Calculated properties

* Na₂Au₂Se₃S [Amm2, orthorhombic]: optB88-vdW (remark: doubtful: it includes the strain energy of another functional's geometry) formation energy per atom -0.5 eV atom⁻¹